We ran r2SCAN+D3(BJ) on a (10-10)-oriented surface of AlAs6In5 (space group P31m, No. 157) (slab thickness = 12.7 Å) and found that its electron affinity χ is 3.95 eV.
When Se4TeO (space group C2) is calculated with EV93, the reflectivity at 589 nm is 43.78 %, the 589 nm extinction coefficient is 1.461, the index of refraction at 193 nm is 1.474 and the 193 nm extinction coefficient is 1.178.